HSE06 hybrid DFT run on V_Ga near the Al2SiO5/GaN(0001) interface, 6.1 Å inside GaN from its Ga-polar (0001) interface with Al2SiO5 (interface 1), bonded to 4 N (remark: one site in one model; this method missed its lab check) finished: optical (vertical) defect level for charge -1 → -2, referenced to the valence band edge of GaN = 2.50 eV, reorganisation energy released in charge state -2 after vertical charge transition from -1 = 0.65 eV, optical (vertical) defect level for charge -2 → -1, referenced to the valence band edge of GaN = 1.30 eV, reorganisation energy released in charge state -1 after vertical charge transition from -2 = 0.55 eV, configuration-coordinate difference ΔQ between the -1 and -2 charge states = 1.8 amu^½ Å
GGA-PBEsol run on diamond-cubic Ge [Fd-3m], B on Ge's site next to interstitial Li, at the measured lattice, charge 0, C3v symmetry, local vibrational mode: the 2nd highest of 4, 2-fold degenerate (remark: may depend on the cell's size and k-points) finished: harmonic vibrational frequency = 486 cm⁻¹
r2SCAN on HSE06 geometries run on BN [F-43m, No. 216], substitutional vanadium impurity at the B site, charge -1, spin 3/2, about C3v symmetry, nucleus: V with 4 N at 1.85 to 1.86 Å, part of the defect and with the most spin (remark: not checked against measurements) finished: CQ(⁵¹V) = 8.49 MHz
r2SCAN+rVV10 run on zinc blende ZnO with Na on 4.17% of the cation sites and Al on 4.17% of the cation sites, stress-free, one quasi-random Zn44Na2Al2O48 cell finished: O effective coordination number = 3.8, mean bond distance of O to its bonded neighbours = 1.955 angstrom
r2SCAN meta-GGA run on GaAs, (B_Ga–Mg_Ga) defect complex, charge -1, Cs symmetry, local vibrational mode: the 3rd highest of 6 finished: fractional contribution of the defect's boron atom to the kinetic energy of the mode = 0.94, fractional contribution to the mode's kinetic energy from the larger contributor of 2 arsenic atoms 2.19 Å from the defect's boron = 0.02, KE(As)/KE(mode) for As at 2.19 Å from defect B (lower ratio of 2 such atoms) = 0.02, tilt of the defect B atom's oscillation direction away from ⟨110⟩ = 1 degrees
GGA-PBEsol run on Hf0.5Zr0.5O2 in the polar orthorhombic phase (space group Pca2_1, No. 29) with uncompensated V_O on 1.56% of O sites, (111) epitaxial film, biaxial strain of +2%, alloy modelled by one Hf16Zr16O63 SQS, spatially uniform switching where the spacer layers turn polar and the polar layers turn into spacers (remark: not checked against measurements; another path to the same state is lower) finished: polarization switching barrier = 79.6 meV per formula unit
r2SCAN+rVV10 run on otherwise clean GaP(001)-2×4, mixed-dimer model, reaction AsH2C(CH3)3(g) + Cl* → AsHC(CH3)3* + HCl(g) (exchange with a surface group; the molecule's H atom bonds to the surface group's Cl atom, and the rest of the molecule stays on the surface) at a surface Ga atom, with H bonded to a neighboring P, cell area 2.36 nm² finished: ΔZPE (adsorbed reactants → transition state) = -0.10 eV, zero-point energy correction to the transition-state energy relative to the separated reactants = -0.09 eV, vibrational zero-point contribution to the adsorption energy ΔE_ads in the pre-reaction complex = 0.01 eV, ZPE contribution to ΔE_rxn (separated products relative to separated reactants) = -0.06 eV
optB88-vdW//rev-vdW-DF2 run on reaction Al(Me-amd)(C2H5)2* → Al(Me-amd)(C2H5)* + C2H5* on Al-terminated NiAl(100), Me-amd: N,N'-dimethylacetamidinate (remark: this method puts whole depositions too far uphill; a bond is so stretched that an adsorbate may be little more than its pieces) finished: ΔE_rxn (species adsorbed separately) = -0.64 eV
RPBE//rev-vdW-DF2 run on reaction Mo(CH3C(CH2)(CH3)N)((CH3)3CN)* → Mo((CH3)3CN)* + CH3C(CH2)(CH3)N* on Mo/Si-terminated tetragonal MoSi2(110) finished: forward activation barrier from the adsorbed reactant = 1.69 eV
ωB97M-V/SMD//B3LYP-D4 run on aqueous cleavage of the Al-O bond of [AlF2(H2O)3-OH2]⁺ by water, model with 3 extra explicit waters, water-for-water substitution in pure water (remark: this method missed its lab check; the change with temperature is unreliable; ωB97M-V's barriers on metals are below measured ones) finished: activation free energy at 80 °C (largest rise from the reactants or any earlier minimum) = 38.1 kJ/mol, decadic logarithm of the Eyring–Polanyi rate per bond in s⁻¹ at 80 °C in neat water = 7.2
r2SCAN+rVV10//rev-vdW-DF2 run on reaction Cu(P(CH3)3)(acac)* → Cu(acac)* + P(CH3)3* on Al-terminated θ-CuAl2(001) precovered with 5.5 C2H5 per nm², 1.83 nm² cell, acac: acetylacetonate (remark: the same calculation in rev-vdW-DF2 missed its lab check on clean surfaces' barriers; the surface itself rearranges; the layer rearranges into a higher form than its reference, and a lower one may exist; a lower path, on which other bonds change too, may exist; it binds differently on the clean surface; the clean surface's value is doubtful) finished: ΔEa,app (covered − clean), with gas-phase reference states = 2.43 eV
PBEsol on HSE06 geometries run on alpha-quartz SiO2 [P3_221, No. 154], (Hf_Si–P_Si) defect complex, charge 0, spin 1/2, about C1 symmetry, nucleus: Si with 4 O at 1.61 to 1.62 Å, 3.04 Å from the atom with the most spin (remark: this charge is never the stable one; the isotropic part lacks core polarization) finished: A_iso(²⁹Si) = -40.3 MHz, anisotropic part b of the silicon-29 hyperfine interaction (where A∥ = a + 2b) = -3.20 MHz